Simulation summary

Within AM05, AsNb$_2$P [Cm] is found to have a cell volume per atom of 16.4 Å3/atom.